Simulation summary

r2SCAN run on hexagonal scandium oxysulfide (P63/mmc), neutral Sc vacancy (V_Sc), 30-atom supercell finished: mean outward shift of the defect site's first shell of neighbours = 0.207 Å, largest shift of a host atom = 0.229 Å
PBEsol run on monoclinic As1 Bi2 Ga3 (Cm), neutral Bi-on-Ga antisite defect (Bi_Ga) (next to 2 As and 2 Bi), 30-atom supercell finished: mean outward shift of the defect site's first shell of neighbours = 0.291 Å, largest shift of a host atom = 0.410 Å
PBEsol run on Na2FeZnAs2 (P-4m2), neutral Fe-on-As antisite, 24-atom cell (remark: not the ground state) finished: mean outward shift of the defect site's first shell of neighbours = -0.043 Å, largest shift of a host atom = 0.113 Å
PBEsol run on monoclinic Al2 As2 In3 P3 (Cm), neutral In vacancy (V_In) (site 1 of 3), 30-atom supercell finished: mean outward shift of the defect site's first shell of neighbours = -0.382 Å, largest shift of a host atom = 0.588 Å